## monoclinic BaH2O4Sn2 [P21/m, no. 11], lead substitutional on barium (PbBa), sublattice concentration 1/4
DFT-r2SCAN results
calculated largest energy gap near the Fermi level: 2.261 eV
calculated highest occupied to lowest unoccupied eigenvalue gap: 2.261 eV

## tetragonal In2Ir (101) surface [I4/mcm, no. 140], 6.4 Å thick layer
DFT-HSE06 results
E_vac − E_F: 4.50 eV

## CaAuSb [P63mc], (11-20) surface, 9.3 Å film
DFT-PBEsol results
electron affinity (EA): 3.55 eV

## CdNb2O6 [Amm2]
WC results
remark: doubtful: it includes the strain energy of another functional's geometry
formation energy per atom: -2.26 eV atom⁻¹

## monoclinic F6NaRu [C2, no. 5]
DFT-HSE06 results
calculated bandgap energy: 3.66 eV

## cubic GePtTe (001) surface [P213, no. 198], 15.6 Å thick layer
DFT-PBEsol results
surface energy: 0.92 J m⁻²

## monoclinic Br4CsSTa (100) surface [C2, no. 5], 11.3 Å thick layer
PET-MAD-S 1.6 (machine-learned potential) results
surface energy: 0.04 J m⁻²

## trigonal ordered ZnS0.375Se0.375Te0.25 [P3m1, no. 156], arsenic substitutional on tellurium (AsTe) (site 1 of 2), sublattice concentration 1/6
DFT-PBEsol results
ΔE_sub: 0.63 eV

## GaInO3 II
DFT (LDA) results
calculated largest energy gap near the Fermi level: 1.448 eV
calculated highest occupied to lowest unoccupied eigenvalue gap: 1.448 eV
experiment: GaInO3 (β-Ga2O3 type, C2/m): band gap 3.3 eV (approximate)

## monoclinic Br2CaH2O2Pb (010) surface [Cm, no. 8], 9.7 Å thick layer
DFT-PBEsol results
remark: doubtful: the cell isn't fully relaxed
VBM depth below vacuum: 5.73 eV

## monoclinic Al2As7GaIn4 [Cm, no. 8], neutral arsenic vacancy (VAs) (site 4 of 7), 42 atoms/cell
HISS results
maximum local spin moment: 0.162 Bohr magnetons

## MgCu2SnSe4 [Pmn21]
DFT-r2SCAN results
remark: doubtful: the gap is so narrow that the bands may be inverted
harmonic average of the effective mass of holes over crystal directions: 0.236 m₀

## monoclinic ordered GeS0.5Te0.5 (100) surface [P21/m, no. 11], 5.8 Å thick layer
HSEsol+SOC results
remark: doubtful: the cell's symmetry or starting geometry may have kept it from a lower structure
calculated minimum direct band gap: 1.335 eV

## orthorhombic ordered MgS0.25Se0.75 [Pmn21, no. 31], phosphorus substitutional on sulfur (PS), sublattice concentration 1/4
DFT (LDA) results
total magnetization of the cell: 0.999 Bohr magnetons
maximum local spin moment: 0.267 Bohr magnetons

## triclinic Al9Ir3Mo4Pt3W5 [P1, no. 1]
DFT-r2SCAN results
average distance d_avg from W to the 12 nearest atoms: 2.829 Å

## rhombohedral GaN4Sc2Y [R3m, no. 160], neutral yttrium-on-gallium antisite defect (YGa) (site 2 of 2), 48-site supercell, all Δμ = 0 relative to the elemental phases
DFT-PBEsol results
formation energy E_f: -2.71 eV

## tetragonal Ge2La2OY2 (100) surface [I4/mmm, no. 139], 11.3 Å thick layer
DFT-r2SCAN results
⟨d_NN⟩: 2.676 Å
film thickness (nucleus to nucleus): 9.599 Å
shortest interatomic distance: 2.265 Å

## Ta7Mo [C2/m]
DFT-PBEsol results
length of lattice vector a: 6.524 Å
cell parameter along the b axis: 13.12 Å
c: 3.242 Å

## cubic O12Sr3Ta4 [Im-3, no. 204], neutral strontium vacancy (VSr), 38-site supercell, all Δμ = 0 relative to the elemental phases
DFT-HSE06 results
remark: doubtful: it includes the strain energy of another functional's geometry
formation energy E_f: 1.78 eV

## La5Ru3Ga2 [I213], Sn substituting for Ga, 1 in 8
DFT-PBEsol results
ΔE_sub: -0.18 eV

## orthorhombic Cd4Sc6SiZn [Amm2, no. 38]
DFT-r2SCAN results
atomic volume: 20.5 Å^3/atom

## tetragonal Cs2F5In [P4/mmm, no. 123], rubidium substitutional on cesium (RbCs), sublattice concentration 1/8
DFT (LDA) results
ΔE_sub: 0.24 eV

## tetragonal CuPt4RhTi6 [I4/mmm, no. 139]
DFT-PBEsol results
atomic volume: 14.7 Å^3/atom

## trigonal ordered Cd0.5Hg0.5S (11-20) surface [P3m1, no. 156], 4.1 Å thick layer
DFT-r2SCAN results
remark: doubtful: it includes the strain energy of another functional's geometry
surface energy: 0.29 J m⁻²